Simulation summary

At the rev-vdW-DF2//r²SCAN+rVV10 level, the reaction O-H* + MoO2Cl2 → O-MoO2Cl* + HCl at a full inhibitor layer of aniline (bound by aniline + NH2* → C6H6N* + NH3; 3.8 per nm²) on amine-functionalized monoclinic HfO2(001) bearing 3.8 bridging NH2 and 3.8 bridging OH groups per square nanometer (A = 1.06 nm² per cell) (remark: not checked against measurements; other bonds change too; the slab has a lower form) shows a ΔE_rxn (separated reactants → separated products) of 0.47 eV.